First-principles data

We ran GAM on monoclinic Ti2Mo2S5Se3 (space group #8) and found that its calculated energy gap is 0.00 eV.

When tetragonal BaPtGaGe2 (space group #107) is calculated with DFT-r2SCAN, the calculated energy gap is 0.00 eV.